Calculated properties

formula; space group; system; theory; remark; result
IGZO; P2/m, #10; nitrogen-fluorine pair (N_O–F_O), Ga and Zn ordered in rows, charge +1, spin 1/2, on the O site with 2 Ga and 2 Zn at a mean 2.03 Å and the O site with 3 In and 1 Zn at a mean 2.12 Å, about Cs symmetry; DD-PBE0 on HSE06 geometries; -; "summed spin population Σρ(F) 0.01 electrons; summed spin population Σρ(Ga) -0.01 electrons; summed spin population Σρ(In) 0.00 electrons; summed spin population Σρ(N) 0.86 electrons; summed spin population Σρ(O) 0.13 electrons; summed spin population Σρ(Zn) 0.02 electrons"
alpha-quartz silicon dioxide; -; germanium-fluorine pair (Ge_Si–F_O), charge 0, spin 1/2, about C1 symmetry, nucleus: Si with 4 O at 1.61 to 1.62 Å, 2.98 Å from the atom with the most spin; hybrid DFT (HSE06); -; "∫(ρ↑ − ρ↓) dV over the atom's Voronoi cell 0.002 electrons; N_d↑ − N_d↓ in the atom's PAW sphere 0.001 electrons"
Si(111):H with one H per top Si; -; etch step (*Si)3SiH + HF(g) + HF(g) → (*Si)3SiF + HF(g) + H2(g) (HF replacing H, with a second HF as the proton's relay), 1.15 nm² cell; r2SCAN+rVV10; this method missed its lab check on barriers; "activation energy from the adsorbed state 1.25 eV; energy of the TS referenced to the separated reactants 0.74 eV; reverse barrier from the adsorbed products 2.09 eV"
an adlayer of SiH on Ru(0001); -; 1.02 nm² cell; RPBE//rev-vdW-DF2; lies above a mixture of thinner and denser layers in rev-vdW-DF2; E_form per adsorbate (mean, 3.9 nm⁻², reference states SiH4(g), H2(g)) -1.34 eV